{"compound": "vertical BiBrTe/bismuth oxybromide heterostructure of monolayers", "method": "r2SCAN+rVV10 with HSE06 band edges", "remark": "this method failed a lab check: barrier for holes", "hole barrier from the lower sheet into the upper [eV]": -2.022}
{"compound": "vertical copper tungsten sulfide/tungsten ditelluride heterostructure of monolayers", "method": "r2SCAN+rVV10 with HSE06 band edges", "remark": "this method failed a lab check: barrier for holes", "hole barrier from the lower sheet into the upper [eV]": 1.551}
{"compound": "vertical Mo0.5W0.5S2/platinum disulfide heterostructure of monolayers", "method": "r2SCAN+rVV10 with HSE06 band edges", "remark": "this method failed a lab check: barrier for holes", "hole barrier from the lower sheet into the upper [eV]": -0.832}
{"compound": "vertical germanium monohydride/antimonene heterostructure of monolayers", "method": "r2SCAN+rVV10 with HSE06 band edges", "remark": "this method failed a lab check: barrier for holes", "hole barrier from the lower sheet into the upper [eV]": 0.246}